Task: estimate the HSE06 result for Cᵢ-C_Si in Si (charge 0, spin 1, about D2d symmetry, nucleus: Si with 4 Si at 2.35 Å, 3.43 Å from the atom with the most spin, mean of 8 alike).
Answer: Voronoi atomic spin population ρ 0.038 electrons, N_s↑ − N_s↓ in the atom's PAW sphere 0.004 electrons, p-projected spin magnetization within the atom's PAW sphere 0.013 electrons and d-orbital spin population in the atom's PAW sphere 0.001 electrons

Q: What does HSE06 on r2SCAN geometries give for the C recoil in SiC in P6₃mc (4H polytype, on one of the polytype's inequivalent sites, bonded to 4 Si, 192-atom cell at 0 K, kicked about 3° off [11-20], 36° from pointing at a bonded neighbour, on a line that passes 0.2 Å from the C atom 3.1 Å ahead, one trajectory after a recoil of 20.6 eV) (remark: not checked against measurements)?
A: The excess energy of the relaxed damaged cell over the undamaged cell is 10.42 eV.

Q: What does PBEsol give for GeTe in R3m (polar rhombohedral structure, in tension along [0001], other stresses relaxed)?
A: The true stress at 12.5% tensile strain is 3.07 GPa, the true stress at 13.8% tensile strain is 3.16 GPa, the true stress at 15% tensile strain is 3.16 GPa, the true stress at 17.5% tensile strain is 3.12 GPa and the true stress at 20% tensile strain is 3.02 GPa.

Q: What does ωB97X-D3(BJ) give for gaseous ZnEt(OSiH3)⁺ (doublet, cation of: ethyl(siloxo)zinc)?
A: The E_ZPE is 2.481 eV.